[r2SCAN+DMFT at 600 K with a fixed double counting, paramagnetic] hexagonal niobium manganese zinc silicide (Nb3Mn3ZnSi2) in P-62m, No. 189, double counting: fixed, bands: r2scan, kelvin: 600: E_g (DMFT, paramagnetic) = 0.0 eV, largest long-time local moment (z component, paramagnetic DMFT) = 0.86 Bohr magnetons, maximum instantaneous local moment along a single axis (DMFT) = 2.24 Bohr magnetons
[r2SCAN+DMFT at 600 K with a fixed double counting, paramagnetic] orthorhombic lanthanum iron silicide (LaFeSi2) in Cmcm, No. 63, double counting: fixed, bands: r2scan, kelvin: 600: E_g (DMFT, paramagnetic) = 0.0 eV, DMFT mass renormalization = 1.50, Sommerfeld constant per formula unit calculated within DMFT = 10.7 mJ/(mol K²), largest long-time local moment (z component, paramagnetic DMFT) = 0.52 Bohr magnetons, maximum instantaneous local moment along a single axis (DMFT) = 1.79 Bohr magnetons
[PBEsol+DMFT at 600 K with a fixed double counting, paramagnetic] tetragonal strontium iron nickel silicide (SrFe5Ni4Si4) in I4/mcm, No. 140, double counting: fixed, bands: pbesol, kelvin: 600: E_g (DMFT, paramagnetic) = 0.0 eV, DMFT mass renormalization = 2.55, Sommerfeld constant per formula unit calculated within DMFT = 135.3 mJ/(mol K²), largest long-time local moment (z component, paramagnetic DMFT) = 1.33 Bohr magnetons, maximum instantaneous local moment along a single axis (DMFT) = 2.10 Bohr magnetons
[r2SCAN+DMFT at 600 K with a fixed double counting, paramagnetic] NaSc2Ti2VN6 in P-3m1, double counting: fixed, bands: r2scan, kelvin: 600: E_g (DMFT, paramagnetic) = 0.0 eV, largest long-time local moment (z component, paramagnetic DMFT) = 0.41 Bohr magnetons, maximum instantaneous local moment along a single axis (DMFT) = 1.79 Bohr magnetons
[r2SCAN+DMFT at 600 K with a fixed double counting, paramagnetic] rhombohedral intermetallic TaMn2Fe6 in R-3, No. 148: E_g (DMFT, paramagnetic) = 0.0 eV, maximum instantaneous local moment along a single axis (DMFT) = 2.78 Bohr magnetons, largest long-time local moment (z component, paramagnetic DMFT) = 2.07 Bohr magnetons
[r2SCAN+DMFT at 600 K with a fixed double counting, paramagnetic] hexagonal molybdenum iron silicide (Mo2Fe3Si) in P63/mmc, No. 194, double counting: fixed, bands: r2scan, kelvin: 600: E_g (DMFT, paramagnetic) = 0.0 eV
[PBEsol+DMFT at 600 K with a fixed double counting, paramagnetic] tetragonal scandium chromium silicide (ScCr2Si2) in I4/mmm, No. 139, double counting: fixed, bands: pbesol, kelvin: 600: E_g (DMFT, paramagnetic) = 0.0 eV, DMFT mass renormalization = 2.91, Sommerfeld constant per formula unit calculated within DMFT = 55.4 mJ/(mol K²), long-lived local magnetic moment (DMFT) = 1.59 Bohr magnetons, DMFT local moment μ_loc (instantaneous) = 2.53 Bohr magnetons
[r2SCAN+DMFT at 600 K with a fixed double counting, paramagnetic] CoPdAs in P-62m, double counting: fixed, bands: r2scan, kelvin: 600: E_g (DMFT, paramagnetic) = 0.0 eV, DMFT mass renormalization = 1.36, Sommerfeld constant per formula unit calculated within DMFT = 3.2 mJ/(mol K²), largest long-time local moment (z component, paramagnetic DMFT) = 0.14 Bohr magnetons, maximum instantaneous local moment along a single axis (DMFT) = 1.40 Bohr magnetons
[r2SCAN+DMFT at 600 K with a fixed double counting, paramagnetic] Co8Ge in R-3, double counting: fixed, bands: r2scan, kelvin: 600: E_g (DMFT, paramagnetic) = 0.0 eV
[PBEsol+DMFT at 600 K with a fixed double counting, paramagnetic] V9InSn2 in P42/mmc: E_g (DMFT, paramagnetic) = 0.0 eV, DMFT mass renormalization = 1.58, Sommerfeld constant per formula unit calculated within DMFT = 88.0 mJ/(mol K²), maximum instantaneous local moment along a single axis (DMFT) = 2.05 Bohr magnetons, largest long-time local moment (z component, paramagnetic DMFT) = 0.61 Bohr magnetons
[r2SCAN+DMFT at 600 K with a fixed double counting, paramagnetic] cubic intermetallic Ca3Fe4Sn13 in Pm-3n, No. 223, double counting: fixed, bands: r2scan, kelvin: 600: E_g (DMFT, paramagnetic) = 0.0 eV, largest long-time local moment (z component, paramagnetic DMFT) = 1.05 Bohr magnetons, maximum instantaneous local moment along a single axis (DMFT) = 1.97 Bohr magnetons
[r2SCAN+DMFT at 600 K with a fixed double counting, paramagnetic] C14 Laves phase NbFe2 in P63/mmc, No. 194, double counting: fixed, bands: r2scan, kelvin: 600: E_g (DMFT, paramagnetic) = 0.0 eV
[r2SCAN+DMFT at 600 K with a fixed double counting, paramagnetic] tetragonal intermetallic Ni4Pd13Sn3 in P4/mmm, No. 123, double counting: fixed, bands: r2scan, kelvin: 600: E_g (DMFT, paramagnetic) = 0.0 eV, largest long-time local moment (z component, paramagnetic DMFT) = 0.65 Bohr magnetons
[PBEsol+DMFT at 600 K with U = 6.3 eV and a fixed double counting, paramagnetic] tetragonal intermetallic Co2Pd3 in I4/mmm, No. 139, u: 6.3, double counting: fixed, kelvin: 600: E_g (DMFT, paramagnetic) = 0.0 eV, largest long-time local moment (z component, paramagnetic DMFT) = 1.80 Bohr magnetons, maximum instantaneous local moment along a single axis (DMFT) = 1.99 Bohr magnetons
[r2SCAN+DMFT at 600 K with a fixed double counting, paramagnetic] tetragonal iron boride (Fe5B3) in I4/mcm, No. 140, double counting: fixed, bands: r2scan, kelvin: 600: E_g (DMFT, paramagnetic) = 0.0 eV, largest long-time local moment (z component, paramagnetic DMFT) = 0.86 Bohr magnetons, maximum instantaneous local moment along a single axis (DMFT) = 1.93 Bohr magnetons
[r2SCAN+DMFT at 600 K with a fixed double counting, paramagnetic] rhombohedral intermetallic HfNbMnFe3 in R3m, No. 160, double counting: fixed, bands: r2scan, kelvin: 600: E_g (DMFT, paramagnetic) = 0.0 eV, largest long-time local moment (z component, paramagnetic DMFT) = 0.91 Bohr magnetons, maximum instantaneous local moment along a single axis (DMFT) = 2.25 Bohr magnetons
[PBEsol+DMFT at 600 K with a fixed double counting, paramagnetic] tetragonal niobium cobalt boride (Nb2CoB2) in P4/mbm, No. 127: E_g (DMFT, paramagnetic) = 0.0 eV, DMFT mass renormalization = 2.74, Sommerfeld constant per formula unit calculated within DMFT = 59.7 mJ/(mol K²), maximum instantaneous local moment along a single axis (DMFT) = 1.70 Bohr magnetons, largest long-time local moment (z component, paramagnetic DMFT) = 1.08 Bohr magnetons
[r2SCAN+DMFT at 600 K with a fixed double counting, paramagnetic] tetragonal intermetallic YTa3V2Fe12 in I-4m2, No. 119, double counting: fixed, bands: r2scan, kelvin: 600: E_g (DMFT, paramagnetic) = 0.0 eV, largest long-time local moment (z component, paramagnetic DMFT) = 0.95 Bohr magnetons, maximum instantaneous local moment along a single axis (DMFT) = 2.07 Bohr magnetons
[PBEsol+DMFT at 600 K with a fixed double counting, paramagnetic] PdV2S4 in C2/m, double counting: fixed, bands: pbesol, kelvin: 600: E_g (DMFT, paramagnetic) = 0.0 eV, DMFT mass renormalization = 1.92, Sommerfeld constant per formula unit calculated within DMFT = 27.2 mJ/(mol K²), largest long-time local moment (z component, paramagnetic DMFT) = 0.94 Bohr magnetons, maximum instantaneous local moment along a single axis (DMFT) = 2.04 Bohr magnetons
[PBEsol+DMFT at 600 K with a fixed double counting, paramagnetic] monoclinic vanadium telluride (V2Te3) in C2/m, No. 12, double counting: fixed, bands: pbesol, kelvin: 600: E_g (DMFT, paramagnetic) = 0.0 eV, largest long-time local moment (z component, paramagnetic DMFT) = 2.55 Bohr magnetons, maximum instantaneous local moment along a single axis (DMFT) = 2.88 Bohr magnetons
[PBEsol+DMFT at 600 K with a fixed double counting, paramagnetic] Ni2Pt7 in P-31m: E_g (DMFT, paramagnetic) = 0.0 eV, DMFT mass renormalization = 1.49, Sommerfeld constant per formula unit calculated within DMFT = 59.4 mJ/(mol K²), maximum instantaneous local moment along a single axis (DMFT) = 1.07 Bohr magnetons, largest long-time local moment (z component, paramagnetic DMFT) = 0.51 Bohr magnetons
[r2SCAN+DMFT at 600 K with a fixed double counting, paramagnetic] tetragonal calcium yttrium cobalt carbide (CaYCo2C2) in P-4m2, No. 115, double counting: fixed, bands: r2scan, kelvin: 600: E_g (DMFT, paramagnetic) = 0.0 eV, largest long-time local moment (z component, paramagnetic DMFT) = 0.66 Bohr magnetons, maximum instantaneous local moment along a single axis (DMFT) = 1.49 Bohr magnetons
[PBEsol+DMFT at 600 K with a fixed double counting, paramagnetic] cubic intermetallic Ta3Cr in Pm-3n, No. 223, double counting: fixed, bands: pbesol, kelvin: 600: E_g (DMFT, paramagnetic) = 0.0 eV, DMFT mass renormalization = 1.74, Sommerfeld constant per formula unit calculated within DMFT = 27.6 mJ/(mol K²), long-lived local magnetic moment (DMFT) = 1.26 Bohr magnetons, DMFT local moment μ_loc (instantaneous) = 2.41 Bohr magnetons
[r2SCAN+DMFT at 600 K with a fixed double counting, paramagnetic] tetragonal chromium manganese boride (CrMn4B3) in I4/mcm, No. 140, double counting: fixed, bands: r2scan, kelvin: 600: E_g (DMFT, paramagnetic) = 0.0 eV, largest long-time local moment (z component, paramagnetic DMFT) = 0.90 Bohr magnetons, maximum instantaneous local moment along a single axis (DMFT) = 2.12 Bohr magnetons
[PBEsol+DMFT at 600 K with a fixed double counting, paramagnetic] monoclinic intermetallic Ti3Mn5Al in C2/m, No. 12, double counting: fixed, bands: pbesol, kelvin: 600: E_g (DMFT, paramagnetic) = 0.0 eV, DMFT mass renormalization = 2.00, Sommerfeld constant per formula unit calculated within DMFT = 52.4 mJ/(mol K²), largest long-time local moment (z component, paramagnetic DMFT) = 1.08 Bohr magnetons, maximum instantaneous local moment along a single axis (DMFT) = 2.35 Bohr magnetons
[r2SCAN+DMFT at 600 K with a fixed double counting, paramagnetic] ScNi3H in P63/mmc: E_g (DMFT, paramagnetic) = 0.0 eV, DMFT mass renormalization = 1.20, Sommerfeld constant per formula unit calculated within DMFT = 5.4 mJ/(mol K²), maximum instantaneous local moment along a single axis (DMFT) = 0.97 Bohr magnetons, largest long-time local moment (z component, paramagnetic DMFT) = 0.04 Bohr magnetons
[PBEsol+DMFT at 600 K with a fixed double counting, paramagnetic] orthorhombic intermetallic LuFeAl2 in Cmcm, No. 63, double counting: fixed, bands: pbesol, kelvin: 600: E_g (DMFT, paramagnetic) = 0.0 eV, DMFT mass renormalization = 1.47, Sommerfeld constant per formula unit calculated within DMFT = 14.4 mJ/(mol K²), largest long-time local moment (z component, paramagnetic DMFT) = 0.60 Bohr magnetons, maximum instantaneous local moment along a single axis (DMFT) = 1.79 Bohr magnetons
[PBEsol+DMFT at 600 K with a fixed double counting, paramagnetic] orthorhombic lithium niobium manganese hydride (Li6Nb4Mn5H30) in Imm2, No. 44: E_g (DMFT, paramagnetic) = 0.0 eV, DMFT mass renormalization = 1.16, Sommerfeld constant per formula unit calculated within DMFT = 26.0 mJ/(mol K²), maximum instantaneous local moment along a single axis (DMFT) = 1.71 Bohr magnetons, long-lived local magnetic moment (DMFT) = 0.21 Bohr magnetons
[r2SCAN+DMFT at 600 K with J = 0.3 eV and a fixed double counting, paramagnetic] Zr3Co2Pd2Sn3 in I-4m2, j: 0.3, double counting: fixed, bands: r2scan, kelvin: 600: E_g (DMFT, paramagnetic) = 0.0 eV, largest long-time local moment (z component, paramagnetic DMFT) = 0.66 Bohr magnetons, maximum instantaneous local moment along a single axis (DMFT) = 1.37 Bohr magnetons
[r2SCAN+DMFT at 600 K with a fixed double counting, paramagnetic] MoSi2-type FeAl2, double counting: fixed, bands: r2scan, kelvin: 600: E_g (DMFT, paramagnetic) = 0.0 eV, long-lived local magnetic moment (DMFT) = 0.00 Bohr magnetons, maximum instantaneous local moment along a single axis (DMFT) = 1.54 Bohr magnetons
[PBEsol+DMFT at 600 K with J = 0.5 eV and a fixed double counting, paramagnetic] cubic cobalt chromium silicide (Co2CrSi) in Fm-3m, No. 225, j: 0.5, double counting: fixed, bands: pbesol, kelvin: 600: E_g (DMFT, paramagnetic) = 0.0 eV, DMFT mass renormalization = 2.20, Sommerfeld constant per formula unit calculated within DMFT = 57.9 mJ/(mol K²), largest long-time local moment (z component, paramagnetic DMFT) = 1.53 Bohr magnetons, maximum instantaneous local moment along a single axis (DMFT) = 2.33 Bohr magnetons
[r2SCAN+DMFT at 600 K with J = 0.5 eV and a fixed double counting, paramagnetic] trigonal magnesium vanadium molybdenum nitride (Mg2V3Mo6N12) in P-31m, No. 162, j: 0.5, double counting: fixed, bands: r2scan, kelvin: 600: E_g (DMFT, paramagnetic) = 0.0 eV, largest long-time local moment (z component, paramagnetic DMFT) = 0.77 Bohr magnetons, maximum instantaneous local moment along a single axis (DMFT) = 1.85 Bohr magnetons